Simulation summary

Task: estimate the DFT-HSE06 result for the P-vacancy pair (PC–VC) in 4H-SiC (4H polytype, charge 0, spin 1/2, on the hexagonal site of C and the quasi-cubic site of C, about Cs symmetry, nucleus: P with 4 Si at 2.14 to 2.26 Å, part of the defect, 3.4 Å from the atom with the most spin) (remark: this charge is never the stable one; the isotropic part lacks core polarization).
Answer: eigenvalue of A(³¹P) closest to zero -25.5 MHz, intermediate-magnitude principal value of the ³¹P hyperfine tensor -25.7 MHz and ³¹P HFC Azz (principal value of largest magnitude) -29.6 MHz

Task: estimate the DFT-HSE06 result for an indium–phosphorus divacancy (VIn–VP) in ZB InP (charge -1, spin 1/2, about C3v symmetry, nucleus: P with 3 In at 2.51 to 2.53 Å, 4.83 Å from the atom with the most spin, mean of 3 alike) (remark: this charge is never the stable one; the isotropic part lacks core polarization).
Answer: eigenvalue of A(³¹P) closest to zero 1.51 MHz, intermediate-magnitude principal value of the ³¹P hyperfine tensor 1.63 MHz and ³¹P HFC Azz (principal value of largest magnitude) 3.85 MHz